Calculated properties

We ran PBEsol on HSE06 geometries on a silicon dopant on a hafnium site adjacent to a calcium dopant on a hafnium site in monoclinic hafnium oxide in P21/c (charge state -1, total spin 1/2, approximate point group C1) (remark: this charge is never the stable one) and found that its net spin on all the Ca atoms is 0.00 electrons, its net spin on all the Hf atoms is -0.01 electrons, its net spin on all the O atoms is 1.01 electrons and its net spin on all the Si atoms is 0.00 electrons. When gaseous benzotriazole is calculated with binary-encounter-Bethe (BEB) theory on G0W0 levels//ωB97X-D3(BJ) (remark: this method missed its lab check), the peak total electron-impact ionization cross section is 18.5 Å². When t-HfO2:In (P42/nmc) with 6.25% In on the cation sublattice and 1.56% charge-compensating V_O on the O sublattice (epitaxially strained to the (111) plane of the polar phase at -2% biaxial strain, in its own lowest-energy orientation, single Hf30In2O63 SQS) is calculated with DFT-PBEsol (remark: the same calculation in r2SCAN+rVV10 missed its lab check; the tetragonal cell is distorted, and is tetragonal only on average), the energy relative to the polar Pca21 film is 8.3 meV per formula unit. When a-Ti30Si45C25 (from a melt-quench simulation) is calculated with r2SCAN on PBEsol geometries (remark: some light atoms bonded to each other; not fully relaxed; a learned potential made the glass), the rough share of the projected density of states at the Fermi level (on Ti) is 78 %, the rough share of the projected density of states at the Fermi level (on Si) is 15 % and the rough share of the projected density of states at the Fermi level (on C) is 7 %. We ran RPBE//r2SCAN+rVV10 on the reaction Al* + 3 F* + 3 CF3COOH(g) → Al(CF3COO)3(g) + 3 HF(g) at the added Al atom (originally bonded to 5 F) on α-AlF3(01-12) with one added AlF3 unit (1.92 nm² cell) (remark: r2SCAN+rVV10 missed its lab check on which materials etch) and found that its overall reaction energy per atom removed is 2.29 eV. When Be/Si co-substituted wurtzite GaN with cation-site fractions of 4.17% Be and 4.17% Si (zero external stress, random alloy modelled by one Ga44Be2Si2N48 SQS) is calculated with DFT-PBEsol (remark: not checked against measurements), the electromechanical coupling kt² is 1.3 %. When an O atom (bonded to 4 Ga; to 3 Ga without the defect; 2.88 Å from the defect) at an O vacancy holding two H (charge +2; as one H on metal and a hydroxyl; the missing O was bonded to 3 Ga; nearest metals Ga at 1.8 Å, Ga at 1.8 Å, Ga at 2.3 Å, Ga at 2.9 Å and Ga at 3.3 Å) in amorphous Ga2O3 is calculated with DFT-r2SCAN (remark: not checked against measurements; a learned potential made the glass; without the cell's charged background, about 0.2 eV higher per unit of positive charge; with the core hole its sign may differ), the initial-state O 1s binding-energy shift (relative to its element's mean in the defect-free film) is -0.01 eV and the initial-state O 1s binding-energy shift (relative to the same atom without the defect) is 0.59 eV. We ran HISS on Cl on N's site in wurtzite AlN in P63mc (net spin 0 μB at charge +2 and 1 μB at charge +1) (remark: such values missed their lab check) and found that its relaxation energy (charge +2, from the geometry of charge +1) is 1.50 eV, its Huang Rhys factor (charge +2, from the geometry of charge +1) is 25, its effective phonon energy (charge +2, along the +2/+1 configuration coordinate) is 55 meV, its effective phonon energy (charge +1, along the +2/+1 configuration coordinate) is 59 meV and its emission width at 0 K (hole capture at charge +1) is 0.71 eV. We ran rev-vdW-DF2 with HSE06 band edges on a strontium dopant on a zinc site in zinc telluride (chemical potentials referenced to the elemental phases) (remark: not converged with the cell's size; not checked against measurements) and found that its formation energy with Fermi level in mid gap is -0.86 eV and its most stable charge with Fermi level in mid gap is 0.00 e. When the reaction Si-O + H2 → Si-H + H-O of one molecule with one Si-O bond in amorphous SiO2 of ordinary density, built by bond switching (at one 1.62 Å bond picked as typical, with the attacked Si bonded to 4 O, and the leaving O to 2 Si at an angle of 127° to the bond) is calculated with r2SCAN on r2SCAN+rVV10 geometries (remark: the same calculation in r2SCAN+rVV10 missed its lab check on reaction energies; the glass is a bond-switching model), the reaction energy (from the free gas and the empty glass, negative if favourable) is 1.79 eV. When N diffusion along the coincidence interface of Rh(111) with β-Si3N4(0001) (matched at 25:3 surface cells, rotated by 30°, Si3N4 strained by 2% and 2%) is calculated with RPBE (remark: the same calculation in r2SCAN missed its lab check; an idealized interface), the migration barrier of the interstitial N (along [-101]) is 1.39 eV and the migration barrier of the interstitial N (along [1-21]) is 1.39 eV. We ran HSE06 on r2SCAN geometries on GaSb in F-43m (in tension along [210], other stresses relaxed) (remark: on a coarse k-mesh that may miss the band edges) and found that its band gap (at r2SCAN's highest stress) is 0.00 eV. When the band of the rock of CH3 bonded to Si (the highest in wavenumber of 3 such; one mode per cell) at the reacting site after the step SiMe3(NMe2) → SiMe3* + NMe2* on bare (0001)-oriented β-Si3N4 surface (A_cell = 1.5 nm²) is calculated with rev-vdW-DF2 (remark: such values missed their lab check in r2SCAN+rVV10; the product may have lower forms), the harmonic wavenumber is 859 cm-1. We ran CCSD(T)//ωB97X-D3(BJ) on the gas-phase dissociative electron attachment e⁻ + SnH3(NHtBu) → SnH3 + NHtBu⁻ (remark: not checked against measurements) and found that its thermochemical threshold energy at 0 K is 2.15 eV. We ran r2SCAN+rVV10 on rescaled r2SCAN geometries on F trapped at a vacancy of C in titanium carbide in Fm-3m (F coordinated by 6 Ti, vacancy formation energy included, F from HF releasing H2, removed C referenced to elemental C) (remark: not checked against measurements) and found that its solution energy (without zero-point energy) is -1.01 eV and its solution energy (with zero-point energy from r2SCAN) is -1.07 eV. When a Ga atom (bonded to 5 O; 2.95 Å from the defect) at interstitial H (charge -1; as a hydroxyl; nearest metals Ga at 2.5 Å, In at 2.7 Å, Ga at 2.7 Å, Ga at 2.9 Å and Ga at 2.9 Å) in amorphous indium gallium oxide with an atomic In:Ga ratio of 1:5 is calculated with DFT-r2SCAN (remark: not checked against measurements; a learned potential made the glass; metals trap two of the electrons, and in HSE06 such forms are almost never as stable as charge +1; without the cell's charged background, about 0.2 eV higher per unit of positive charge; with the core hole its sign may differ), the initial-state Ga 1s binding-energy shift (relative to its element's mean in the defect-free film) is 0.12 eV and the initial-state Ga 1s binding-energy shift (relative to the same atom without the defect) is 0.16 eV. We ran r2SCAN+rVV10//rev-vdW-DF2 on the reaction HCOOH* → HCOO* + H* on Ru(0001) precovered with 1.3 cod per nm² (1.59 nm² cell, cod: 1,5-cyclooctadiene) (remark: the same calculation in rev-vdW-DF2 missed its lab check on clean surfaces' barriers; the clean surface's cell may differ in width) and found that its energy of the transition state less that on the clean surface, both relative to the gas is 0.00 eV. When the gas-phase silylation Ru(C2H5)Cp(CO)2 + SiH2Cl2 → Ru(SiHCl2)Cp(CO)2 + C2H6 is calculated with r2SCAN-D4//ωB97X-D3(BJ) (remark: not checked against measurements), the reaction enthalpy at 298 K is -150.2 kJ/mol. We ran DFT-HSE06 on a manganese dopant on a gallium site adjacent to a magnesium dopant on a gallium site in gallium nitride (charge 0, spin 3/2, about Cs symmetry, nucleus: Mn with 4 N at 1.81 to 1.94 Å, part of the defect and with the most spin) (remark: not checked against measurements) and found that its quadrupole coupling eQVzz/h of ⁵⁵Mn is 73.4 MHz and its field-gradient asymmetry η is 0.79. We ran DFT-HSE06 on a near-interfacial V_O center in the SiO2 (amorphous)/β-Ga2O3(010) stack (interface 1, depth 0.4 Å into a-SiO2, CN(Ga) = 2, CN(Si) = 1) (remark: one site in one model; not converged with the cell's size; this method missed its lab check; includes rebonding) and found that its mass-weighted displacement ΔQ between the charge states (+2/0) is 18.5 amu^½ Å. When a Si atom (bonded to 2 Si at 2.34 to 2.35 Å and 2 Ge at 2.38 to 2.44 Å; 3.9 Å from the defect's centre; 4.9 Å into the Si0.5Ge0.5 from the interface) at a Si vacancy (charge -2; 7.7 Å into the Si0.5Ge0.5 from the interface) in a stack of epi-Si0.5Ge0.5 on (001) Si with no strain relaxation is calculated with r2SCAN ΔSCF on HSE06 geometries (remark: atoms' shifts narrowly missed their lab check; one small model of the interface; not converged with the cell's size; the frozen core made Si's shifts 12% too large in test molecules), the core-level Si 2p binding-energy shift (relative to the same atom without the defect) is -0.72 eV. We ran DFT-HSE06 on monoclinic Hf0.5Zr0.5O2, space group P21/c, with Ga on 6.25% and P on 6.25% of cation sites (zero external stress, random alloy modelled by one Hf14Zr14Ga2P2O64 SQS) (remark: not checked against measurements) and found that its shortest edge of the pseudocubic cell is 5.092 Å, its middle edge of the pseudocubic cell is 5.158 Å and its longest edge of the pseudocubic cell is 5.358 Å. We ran ωB97X-D3(BJ) on the transition state of the gas-phase protolysis Ru(Me-amd)2(CO)2 + (CH3)3CNH2 → Ru((CH3)3CNH)(Me-amd)(CO)2 + HMe-amd (singlet path; HMe-amd: N,N'-dimethylacetamidine, Me-amd: N,N'-dimethylacetamidinate) and found that its Ru-N distance (breaking bond) is 2.13 Å, its Ru-N Mayer bond order (breaking bond) is 0.45, its H-N distance (breaking bond) is 1.41 Å, its H-N Mayer bond order (breaking bond) is 0.43, its Ru-N distance (forming bond) is 2.12 Å and its Ru-N Mayer bond order (forming bond) is 0.55. We ran HSE06 on r2SCAN geometries on an interstitial La in phosphosilicate glass, one P to every eight Si (+1 charge state, average over supercells) (remark: not checked against measurements; the glass is a bond-switching model; a lower path may be missing) and found that its barrier to migrate 10 Å from its lowest site is 2.56 eV.